First-principles data

[RPBE] O diffusion along the coincidence interface of Rh(111) with TiN(001), 16:11 coincidence cell, rotation angle 4.3°, TiN strained by 2.4% and -0.8% (remark: the same calculation in r2SCAN missed its lab check; an idealized interface): activation energy Q for diffusion parallel to [-101], incl. any defect formation = 1.54 eV, activation energy Q for diffusion parallel to [1-21], incl. any defect formation = 1.54 eV, activation energy difference relative to bulk diffusion, along the easiest direction = 0.21 eV, ΔQ + E_seg for the direction of lowest activation energy, with ΔQ = Q_gb − Q_bulk = -1.76 eV
[PBEsol] Bi diffusion along the coincidence interface of Rh(111) with Al-terminated α-Al2O3(0001), matched at 3:1 surface cells, rotated by 30°, Al2O3 strained by -2.2% and -2.2% (remark: the same calculation in r2SCAN missed its lab check; an idealized interface; the cell's two interfaces act on each other across the thin layer): activation energy Q for diffusion parallel to [-101], incl. any defect formation = 2.49 eV, activation energy Q for diffusion parallel to [1-21], incl. any defect formation = 2.49 eV, activation energy difference relative to bulk diffusion, along the easiest direction = -1.02 eV, ΔQ + E_seg for the direction of lowest activation energy, with ΔQ = Q_gb − Q_bulk = -2.34 eV
[RPBE] grain boundary diffusion of Re along the Σ5 (310)[001] symmetric tilt grain boundary in fcc Ir (remark: the same calculation in r2SCAN missed its lab check): activation energy Q for diffusion parallel to [001], incl. any defect formation = 2.45 eV
[r2SCAN] Al diffusion along the coincidence interface of Cu(001) with TiN(001), 13:9 coincidence cell, rotation angle 33.7°, TiN strained by 1.5% and 1.5% (remark: this method missed its lab check; an idealized interface): activation energy Q for diffusion parallel to [110], incl. any defect formation = 1.29 eV, activation energy Q for diffusion parallel to [-110], incl. any defect formation = 1.29 eV, activation energy difference relative to bulk diffusion, along the easiest direction = -0.59 eV, ΔQ + E_seg for the direction of lowest activation energy, with ΔQ = Q_gb − Q_bulk = -0.80 eV